Computed values

trigonal VZr2C2N in P-3m1 by r2SCAN meta-GGA => out-of-plane (c-axis) ρλ product 41.51 10⁻¹⁶ Ω m²
rhombohedral Cu4SrP2 in R-3m by HSE06 hybrid DFT => average volume per atom 16.0 A^3/atom
tetragonal Al2GaFe3 in P4/mmm by HSE06 hybrid DFT (remark: doubtful: it relaxed to a cell whose proportions differ from the given one's by over 8%) => average volume per atom 13.6 A^3/atom
tetragonal MoCs2F5 in P4/mmm, -0.75% biaxial strain parallel to (001) by HSE06 hybrid DFT (remark: not the ground state) => maximum local spin moment 1.960 Bohr magnetons, strain energy 0.293 meV per atom, average of the two in-plane principal stresses (tension taken as positive) -0.278 GPa
orthorhombic ordered MoSb0.5P0.5 in Pmn21 by GGA-PBEsol => electrical resistivity at 300 K 75.7 μΩ-cm
rhombohedral ordered Rb0.8Cs0.2H in R-3m by TM (remark: doubtful) => hole eff. mass (directional harmonic avg.) 0.861 m_e
orthorhombic ordered Sn0.1Si0.9 in Imm2 by PET-OMAD-S (machine-learned potential) (remark: without LO-TO splitting) => maximum zone-center phonon frequency (no LO-TO splitting) 492 cm-1
rhombohedral La2AsTe in R-3m, +1% biaxial strain in (11-20), no Poisson relaxation by DFT-LDA (remark: without LO-TO splitting) => maximum zone-center phonon frequency (no LO-TO splitting) 178 cm-1